crystal & system & method & remark & infrared intensity I_⊥ (per cell, field perpendicular to the surface plane) [km/mol] \\
\hline
a-SiO₂ with 4.1 surface OH sites per nm² & band of the Si-O stretch of OH bonded to Si (mixed with the motion of the slab's own bonds; the higher in wavenumber of 2 such; 4 modes per cell) at the reacting site before the step O-H* + O-MoOCl3* → (O)2MoOCl2* + HCl (earlier: MoOCl4 binds at O-H and loses Cl as HCl), cell covering 1.5 square nanometres & rev-vdW-DF2 & not checked against measurements; one small patch, and a learned potential made the glass & 450 \\